First-principles data

With r2SCAN with HSE06 band edges, we obtain for a gallium vacancy in Ga3AlO6 in R-3 (6c position, (x, y, z) = (0, 0, 0.32)) an unpaired electron number in the q = -2 state of 1 and an unpaired electron number in the q = -3 state of 0.00.
With r2SCAN with HSE06 band edges, we obtain for a substitutional nitrogen impurity at the oxygen site in Ca2ZrTiSi2O10 in P-1 (on the 2i (0.39, 0.24, 0.57) site) an unpaired electron number in the q = +3 state of 0.00, an unpaired electron number in the q = +2 state of 1, an unpaired electron number in the q = +1 state of 0.00 and an unpaired electron number in the q = -1 state of 0.00.
Calculations on N on O's site in wolframite-type InVO4 in P2/c (site 4g at 0.25 0.12 0.61) with r2SCAN with HSE06 band edges yield an unpaired electron number in the q = +3 state of 0.00, an unpaired electron number in the q = +2 state of 1, an unpaired electron number in the q = +1 state of 0.00 and an unpaired electron number in the q = -1 state of 0.00.
With r2SCAN with HSE06 band edges, we obtain for a fluorine vacancy in KY3F10 in Fm-3m (48h position, fractional coordinates 0, 0.17, 0.17) (remark: further charges may be stable) an unpaired electron number in the q = +1 state of 0.00, an unpaired electron number in the q = 0 state of 1 and an unpaired electron number in the q = -1 state of 0.00.
Calculations on interstitial Al in MgO in Fm-3m with r2SCAN with HSE06 band edges (remark: further charges may be stable) yield an unpaired electron number in the q = +3 state of 0.00, an unpaired electron number in the q = +2 state of 1 and an unpaired electron number in the q = +1 state of 0.00.
With r2SCAN+rVV10 with HSE06 band edges, we obtain for a substitutional aluminum impurity at the tin site in 2H-SnS2 in P-3m1 an unpaired electron number in the q = +1 state of 0.00, an unpaired electron number in the q = 0 state of 1 and an unpaired electron number in the q = -1 state of 0.00.
With r2SCAN with HSE06 band edges, we obtain for a calcium interstitial in CaGeO3 garnet an unpaired electron number in the q = +2 state of 0.00, an unpaired electron number in the q = +1 state of 1 and an unpaired electron number in the q = 0 state of 0.00.
With r2SCAN+rVV10 with HSE06 band edges, we obtain for Ga vacancy in γ-GaSe in R3m (site 3a at 0 0 0.1) (remark: further charges may be stable) an unpaired electron number in the q = -1 state of 0.00, an unpaired electron number in the q = -2 state of 1 and an unpaired electron number in the q = -3 state of 0.00.